| Formula | Space group | System | Functional | Remark | Substitution energy [eV] |
|---|---|---|---|---|---|
| rock-salt ScSe | Fm-3m | Mo substituting for Sc, 1 in 16 | r2SCAN-L | doubtful: it includes the strain energy of another functional's geometry | 3.4 |
| HfGeSe | No. 129 | Se-site Br (Br_Se), 1 in every 16 substituted | SevenNet-0 (machine-learned potential) | - | 0.7 |
| tantalum molybdenum selenide TaMo4Se10 | No. 1 | Mo-site W (W_Mo) (site 3 of 4), 1 in every 8 substituted | MACE-MPA-0 (machine-learned potential) | doubtful: it includes the strain energy of another functional's geometry | 0.3 |
| tetradymite (Bi2Te2S) | - | Te-site I (I_Te), 1 in every 14 substituted | r2SCAN+D4 | - | 0.1 |
| uranium arsenide U3As4 | No. 220 | U-site Nb (Nb_U), 1 in every 12 substituted | PBEsol | - | 0.9 |
| NiAs-type aluminum arsenide | - | Al-site Be (Be_Al), 1 in every 18 substituted | HSE06 | doubtful: it includes the strain energy of another functional's geometry | 1.4 |
| Hf2InTe4 | P2/m | Nb substituting for Hf (site 1 of 2), 1 in 8 | PBEsol | - | 1.2 |
| Fe2Co3 | I4/mmm | Ni substituting for Co (8-fold site), 1 in 15 | r²SCAN | - | 0.4 |
| Au-Cu-Sn compound Au2Cu2Sn | No. 107 | Au-site Pt (Pt_Au) (10-fold site), 1 in every 10 substituted | HSE06 | doubtful: it includes the strain energy of another functional's geometry | -0.5 |
| Ta-Nb-Mo compound TaNb2Mo3 | No. 123 | Nb-site Ti (Ti_Nb), 1 in every 8 substituted | MACE-MPA-0 (machine-learned potential) | - | 0.1 |
| Mo3TaS6Se2 | No. 187 | Se-site I (I_Se), 1 in every 8 substituted | r2SCAN+D3(BJ) | - | 0.4 |
| lithium indium diselenide | No. 141 | Se-site Cl (Cl_Se), 1 in every 16 substituted | HSE06 | doubtful: it includes the strain energy of another functional's geometry | -0.7 |